First-principles data

Calculations on fcc Cu Σ3(111)[1-10] symmetrical tilt grain boundary with La solute (Γ = 1/0.66 atoms/nm²) with PBEsol (remark: the same calculation in r2SCAN missed its lab check) yield a solute segregation energy to the lowest-energy site from a substitutional site in bulk Cu (negative if bound) of 0.13 eV.